DFT results

crystal & symmetry & method & remark & energy of mixing ΔE$_{mix}$ (reference states: Na$_2$InSbI$_6$ and Na$_2$InSbBr$_6$, both in space group R3) [meV/atom] \\
\hline
Na2InSbIBr5 & P1 & HSE06 & doubtful: it includes the strain energy of another functional's geometry & 5.742 \\